{"formula": "TaAu", "sg": "Pmmn", "xc": "MS-PBEl", "density of states within about 0.2 eV of the Fermi level [states/eV per atom]": 0.475, "mean Fermi velocity [10⁵ m/s]": 4.325}
{"formula": "LiAgZn₂", "sg": "Fm3̄m", "xc": "r²SCAN", "density of states within about 0.2 eV of the Fermi level [states/eV per atom]": 0.246, "mean Fermi velocity [10⁵ m/s]": 13.10, "Drude plasma energy (mean over directions) [eV]": 8.758, "resistivity times mean free path, ρλ (mean over directions) [10⁻¹⁶ Ω m²]": 8.599}
{"formula": "TiZr₄S₃Se₇", "sg": "P3m1", "xc": "DFT-LDA", "remark": "doubtful: it includes the strain energy of another functional's geometry", "formation energy [eV/atom]": -1.38}
{"formula": "Mg₃Cd₃Se₂Te₄", "sg": "P3m1", "xc": "GGA-PBEsol", "elastic Debye temperature [K]": 177.0}
{"formula": "ScTi3Sb2P2", "sg": "P3m1", "xc": "MS-B86bl", "volume [Å³/atom]": 18.9}
{"formula": "NaAlH4", "sg": "Cmcm", "xc": "GAM", "elastic Debye temperature [K]": 354.1}
{"formula": "BeZnSe2", "sg": "P-4m2", "xc": "MACE-MPA-0 (machine-learned potential)", "formation energy [eV/atom]": -0.74}
{"formula": "BaNi₂P₂", "sg": "I4/mmm", "case": "at 4.5 GPa", "xc": "HSE", "lowest optical phonon at the zone centre (negative if imaginary) [cm⁻¹]": 69.93}